First-principles data

compound  space group  case  functional  remark  result  measured
ZrSn7O16  P1  -  PBEsol  doubtful: the cell isn't fully relaxed  static dielectric constant κ 18.5  -
MnAgAu2S4  I-42m  -  LDA  -  DOS within ~0.4 eV of EF 0.528 states/eV per atom; spin polarization around the Fermi energy 33.24 %; max. atomic spin moment ms 1.750 μ_B  -
ordered MgGe0.5Si0.5P2  I-4  -  PET-OMat-S (machine-learned potential)  without LO-TO splitting  highest Γ-point phonon frequency 450 cm⁻¹  -
LiCu2BiS4  I-42m  -1.5% biaxial strain in the (001) plane  HSE06  doubtful  calculated electronic band gap 0.22 eV  -
SrZnCu2As2  P-3m1  -  HSE06  -  frequency of the lowest Γ-point optical mode (negative values denote imaginary frequencies) 43.99 cm⁻¹  -
BaMg2O3  Immm  -  LDA  -  formation energy per atom -3.04 eV/atom  -
LiRuAs  P-62m  -  N12-SX  -  calculated electronic band gap 0.00 eV  -
cadmium sulfide (CdS)  P42/mnm  -3.6% uniaxial strain along [110]  TASK  -  calculated minimum direct band gap 2.746 eV  unstrained CdS (wurtzite, P63mc): band gap = 2.45 eV (direct)